{"formula": "SrSn5Te6(010) surface", "sg": "C2/m, #12", "case": "6.7-Å-thick slab", "xc": "GGA-PBEsol", "E_surf [J/m^2]": 0.5}
{"formula": "Rb2KRhF6", "sg": "Fm-3m", "case": "(110) surface, 6.3 Å film", "xc": "GGA-PBEsol", "E_surf [J/m^2]": 0.3}
{"formula": "MnSn4Se5", "sg": "I4", "xc": "MACE-MPA-0 (machine-learned potential)", "VRH shear modulus G [GPa]": 15.37, "modulus of elasticity (Hill average) [GPa]": 41.05, "elastic stiffness coefficient c11 [GPa]": 83.63, "elastic stiffness coefficient c12 [GPa]": 23.08, "elastic stiffness coefficient c13 [GPa]": 19.44, "elastic stiffness coefficient c33 [GPa]": 84.00}
{"formula": "Co2NiCu3", "sg": "P3m1", "xc": "DFT-LDA", "density of states N(E) averaged over approximately EF ± 0.4 eV [states/eV per atom]": 0.982, "maximum atom-resolved spin moment [μB]": 1.536}
{"formula": "SrIn8(100) surface", "sg": "I4/mmm, #139", "case": "9.8-Å-thick slab", "xc": "BEEF-vdW", "remark": "doubtful: the cells may differ in a second way, such as a distortion that only some of them made, so their differences needn't come from the stated change", "density of states N(E) averaged over approximately EF ± 0.2 eV [states/eV per atom]": 0.473}
{"formula": "3R β-CuCNS", "sg": "R3m", "case": "Ge substituting for N, 1 in 13", "xc": "GGA-PBEsol", "remark": "doubtful: differences from other cells or methods may come from unequal k-meshes, smearings or other settings", "calculated gap between the highest occupied and lowest unoccupied levels [eV]": 0.000}
{"formula": "BaSrIn2Al2Te8", "sg": "P422, #89", "xc": "r2SCAN meta-GGA", "formation enthalpy [eV per atom]": -1.0}
{"formula": "In3AlAs4", "sg": "P3m1", "case": "(11-20) surface, 4.2 Å film", "xc": "HISS", "remark": "doubtful: it includes the strain energy of another functional's geometry", "E_surf [J/m^2]": 0.5}
{"formula": "LiAuC2(11-20) surface", "sg": "P-6m2, #187", "case": "9.4-Å-thick slab", "xc": "PET-OMat-S (machine-learned potential)", "E_surf [J/m^2]": 0.2}
{"formula": "Mg2RhIn3", "sg": "Pmma, #51", "xc": "SCAN", "density of states N(E) averaged over approximately EF ± 0.4 eV [states/eV per atom]": 0.315}
{"formula": "Tl2ZnF4", "sg": "I4/mmm, #139", "xc": "GLLB-SC", "electron effective mass m* [m_e]": 0.53}
{"formula": "CsAlTe2(100) surface", "sg": "I4/mcm, #140", "case": "9.0-Å-thick slab", "xc": "GGA-PBEsol", "EA [eV]": 2.9}